Calculated properties

[MACE-MPA-0 (machine-learned potential)] hexagonal RuLa [P63/mmc], neutral O interstitial, 32-atom cell, μ_i = μ_i(pure element): defect formation energy = -3.4 eV
[DFT (r2SCAN)] orthorhombic Hg4S2SeTe [Pmm2], neutral interstitial S, 32-atom cell, μ_i = μ_i(pure element): defect formation energy = 0.6 eV
[DFT (r2SCAN)] Ti2Ta2Co [I4/mmm], neutral Ti-on-Co antisite, 25-atom cell, from the pure elements (remark: doubtful): defect formation energy = 1.2 eV
[r2SCAN+D3(BJ)-ATM] monoclinic OsRb2F2Cl4 [C2/m], neutral Os-on-Rb antisite defect, 36-atom cell, μ_i = μ_i(pure element) (remark: doubtful: it includes the strain energy of another functional's geometry): defect formation energy = 7.8 eV
[DFT-PBEsol] Nb2FeS6, neutral S vacancy (site 2 of 3) in a sheet, 27-atom cell, μ_i = μ_i(pure element): defect formation energy = 2.0 eV
[DFT-PBEsol] orthorhombic Cu5Pd3 [Cmmm], neutral Cu vacancy (site 3 of 3), 32-atom cell, Pd-rich growth conditions: defect formation energy = 1.3 eV
[hybrid DFT (HSE06)] Ru6Al5P [Immm], neutral Ru vacancy (next to 7 Al, 1 P and 6 Ru), 24-atom cell, from the pure elements (remark: doubtful: it includes the strain energy of another functional's geometry): defect formation energy = 1.9 eV
[DFT (r2SCAN)] orthorhombic Al12WNb2Ti [Cmm2], neutral Nb vacancy (site 1 of 2), 48-atom cell, μ_i = μ_i(pure element): defect formation energy = 2.8 eV
[MACE-MPA-0 (machine-learned potential)] monoclinic Zn4S3Te [Cm], neutral Te vacancy (site 1 of 2), 32-atom cell, μ_i = μ_i(pure element): defect formation energy = 2.8 eV
[PET-OMAD-S (machine-learned potential)] cubic SnTi3H [Pm-3m], neutral H vacancy, 35-atom cell, μ_i = μ_i(pure element): defect formation energy = 1.1 eV
[vdW-DF-cx] monoclinic HgC4N2H4Br2 [C2/m], neutral Br vacancy, 26-atom cell, μ_i = μ_i(pure element) (remark: doubtful: it includes the strain energy of another functional's geometry): defect formation energy = 2.3 eV
[DFT (r2SCAN)] orthorhombic GaPd2La5 [Fmmm], neutral interstitial Pd, 32-atom cell, μ_i = μ_i(pure element): defect formation energy = -0.9 eV
[DFT-PBEsol] V-phase AlSc2Si2, neutral B interstitial, 30-atom cell, μ_i = μ_i(pure element): defect formation energy = 1.0 eV
[hybrid DFT (HSE06)] monoclinic Pt2Sn2S7Te [Cm], neutral S vacancy (site 5 of 5), 24-atom cell, μ_i = μ_i(pure element): defect formation energy = 2.1 eV
[hybrid DFT (HSE06)] hexagonal Pd4V3 [P6/mmm], neutral Pd vacancy (14-fold site), 28-atom cell, Pd-rich growth conditions (remark: doubtful: it includes the strain energy of another functional's geometry): defect formation energy = 2.4 eV
[r2SCAN+D3(BJ)-ATM] rhombohedral YO [R-3m], neutral Y vacancy (14-fold site), 28-atom cell, Y-rich growth conditions: defect formation energy = 3.0 eV
[DFT (r2SCAN)] orthorhombic SnGe2Si2 [Imm2], neutral Sn vacancy (site 1 of 2), 30-atom cell, μ_i = μ_i(pure element): defect formation energy = 2.8 eV
[r2SCAN+SOC] tetragonal Zn3Au4Ni [P4/mmm], neutral Au vacancy (next to 6 Au and 8 Zn), 32-atom cell, μ_i = μ_i(pure element): defect formation energy = 0.5 eV
[DFT-PBEsol] tetragonal Sn5La8P [I-4], neutral La vacancy (9-fold site), 28-atom cell, μ_i = μ_i(pure element): defect formation energy = 2.5 eV
[GAM] rhombohedral AgPd4Sc3 [R-3m], neutral Pd vacancy (next to 3 Ag, 6 Pd and 5 Sc), 32-atom cell, μ_i = μ_i(pure element) (remark: doubtful: it includes the strain energy of another functional's geometry): defect formation energy = 1.9 eV
[DFT-PBEsol] cubic SrBa4B3N6 [Im-3m], neutral Ba vacancy, 28-atom cell, μ_i = μ_i(pure element): defect formation energy = 0.1 eV
[SevenNet-0 (machine-learned potential)] cubic CoIrTiSc [F-43m], neutral Ir vacancy, 32-atom cell, μ_i = μ_i(pure element): defect formation energy = 2.5 eV
[TM] tetragonal CdLiPSe4 [I-4], neutral Cd-on-Li antisite defect, 35-atom cell, μ_i = μ_i(pure element) (remark: doubtful: it includes the strain energy of another functional's geometry): defect formation energy = 2.4 eV
[PET-OMat-S+D3(BJ) (machine-learned potential)] rhombohedral Au3Na2KP2 [R-3m], neutral Na vacancy, 32-atom cell, μ_i = μ_i(pure element): defect formation energy = 1.5 eV
[DFT (r2SCAN)] tetragonal SnAg2Au9 [P4/mmm], neutral C interstitial, 24-atom cell, μ_i = μ_i(pure element) (remark: doubtful): defect formation energy = 3.9 eV
[BEEF-vdW] YbPt2B [P6222], neutral Yb vacancy, 36-atom cell, from the pure elements (remark: doubtful: it includes the strain energy of another functional's geometry): defect formation energy = 4.0 eV
[DFT (r2SCAN)] tetragonal GaAgMg2Ba [I4mm], neutral Ba vacancy, 25-atom cell, μ_i = μ_i(pure element): defect formation energy = 2.8 eV
[DFT (LDA)] CdZn5S4Se2 [Pm], neutral S-on-Se antisite (site 1 of 2), 24-atom cell, from the pure elements (remark: doubtful: it includes the strain energy of another functional's geometry): defect formation energy = -0.3 eV
[DFT-PBEsol] Hf5Zr3N2 [C2/c], neutral Hf vacancy (12-fold site), 40-atom cell, from the pure elements: defect formation energy = 2.7 eV
[PET-MAD-S 1.6 (machine-learned potential)] Ti2CF2, neutral F vacancy in a sheet, 45-atom cell, from the pure elements: defect formation energy = 5.6 eV
[hybrid DFT (HSE06)] orthorhombic Nb8As3P5 [Amm2], neutral P vacancy (site 1 of 4), 32-atom cell, μ_i = μ_i(pure element) (remark: doubtful: it includes the strain energy of another functional's geometry): defect formation energy = 4.7 eV
[r2SCAN+SOC] ZnSnTe2, neutral Te vacancy (next to 3 Sn) in a sheet, 36-atom cell, μ_i = μ_i(pure element) (remark: doubtful: it includes the strain energy of another functional's geometry): defect formation energy = 2.0 eV